Calculated properties

tetragonal AlHg2AgSe4 [I-42m], interstitial cobalt by the study of a defect (r2SCAN+rVV10, against HSE06's band edges) -> defect formation energy at mid-gap under the most favorable growth conditions 0.54 eV, interstitial formation energy at mid-gap (elemental reference) 0.40 eV